[r2SCAN+rVV10] hydroxylated w-ZnO(0001) with a bridging OH coverage of 5.6 nm⁻², surface Zn atom (bonded to 3 O, and to O of the adsorbate; 1.3 Å below the adsorbate-free surface's top heavy atom) beside the adsorbed product of the step O-ZnEt* + H2O2 → O-Zn(OEt)* + H2O (earlier: ZnEt2 binds at O-H and loses Et as C2H6), at a coverage of 0.92/nm² (remark: the slab has an unscreened polarization field; the product may have lower forms): shortest bond length Zn-O = 1.96 Å, longest bond length Zn-O = 2.01 Å, bond length Zn-O (to the adsorbate) = 1.98 Å